Calculated properties

DFT (PBEsol) predicts that the (311) face of Sr2Ag2Al in Fdd2 has a surface energy of 0.73 J/m2.

r²SCAN+rVV10 gives the (1-12) surface of NaCu5Br12 in P-1 a surface energy of 0.17 J/m2.